Crystal; Symmetry; Method; Result; expt.
Na3Li2Hg3; No. 193; r2SCAN, from the optical spectrum; plasma energy of the free electrons 4.71 eV; -
K2PdBi; Cmcm; r2SCAN+rVV10; volume 32.4 Å³/atom; -
InOI; Pmmn; r²SCAN; mean hole mass within the layers in r2SCAN 0.67 mₑ; -
Sr2Ga2Se; No. 166; r2SCAN+rVV10; volume 27.3 Å³/atom; -
Na2CdSiO4; No. 121; r²SCAN; formation energy -2.19 eV/atom; -
NaPt2Se3; No. 186; HSE06 with spin-orbit coupling; "Rashba coefficient of the conduction edge in HSE06 0.08 eV Å; share of the conduction edge's spins on one axis in HSE06 100 %; overall share of the conduction edge's spins on one axis in HSE06 50 %; valley splitting of the valence edge in HSE06 0.000 meV; excess of the least direct gap over the band gap with spin-orbit coupling in HSE06 0.04 eV"; -
Hf2IrSi2; No. 127; PBEsol; "density 12.61 g/cm³; states at Fermi level 0.45 per eV per atom"; -
TlRa2TaO6; Fm-3m; r²SCAN; electronic permittivity by r2SCAN 5.02; -
ordered CuGa0.5Al0.5Se2; No. 82; r²SCAN; calculated band gap 0.99 eV; CuGa0.5Al0.5Se2 (alloy): band gap = 2.21 eV (single crystal, 10 K, from A exciton series, wavelength-modulated reflectivity)
ZnGaON; No. 156; r²SCAN; "largest longitudinal piezoelectric stress coefficient e 1.08 C/m²; largest longitudinal piezoelectric strain coefficient d 5.4 pC/N; largest longitudinal piezoelectric voltage coefficient g 56.0 mV m/N; largest piezoelectric shear coefficient of any cut 9.3 pC/N; hydrostatic piezoelectric coefficient 0.2 pC/N; largest coupling k² of a plate's longitudinal thickness vibration 4.2 %"; -
Bi2MgTe3I2; No. 164; r2SCAN+rVV10; magnetic moment 0.00 μB/atom; -
LiAu(OH)2; No. 49; r2SCAN+D4; magnetic moment 0.00 μB/atom; -